{"compound": "aragonite calcium carbonate", "system": "interstitial Li, in the growth regime where the defect forms most readily", "method": "r²SCAN with HSE06 band edges", "formation energy (EF = Eg/2) [eV]": 0.79}
{"compound": "RhSF", "space_group": "P3m1", "system": "F vacancy", "method": "r²SCAN+rVV10 with HSE06 band edges", "remark": "further charges may be stable", "number of unpaired electrons in the 0 charge state": 1, "number of unpaired electrons in the -1 charge state": 0.00}
{"compound": "Ga₄SnS₇", "space_group": "Pc, monoclinic", "system": "Ga-site vacancy, site 2a: 0.5 0.07 0.0", "method": "r²SCAN with HSE06 band edges", "remark": "further charges may be stable", "zero-phonon line (ZPL) for electron capture at q = -2 [eV]": 1.33, "reorganisation energy λ for electron capture by a centre of charge -2 [eV]": 0.57, "⟨ħω⟩ (e⁻ capture, initial q = -2) [meV]": 28, "HR factor S, lower limit (e⁻ capture, charge state -2)": 20.5, "classical activation energy for non-radiative electron capture by a centre of charge -2 [eV]": 0.26, "free-to-bound emission peak (radiative electron capture, initial q = -2) [eV]": 0.77}
{"compound": "BaSbO₂Cl", "space_group": "Cmcm, orthorhombic", "system": "Ba-site vacancy", "method": "r²SCAN with HSE06 band edges", "remark": "further charges may be stable", "number of unpaired electrons in the 0 charge state": 0.00, "number of unpaired electrons in the -1 charge state": 1, "number of unpaired electrons in the -2 charge state": 0.00}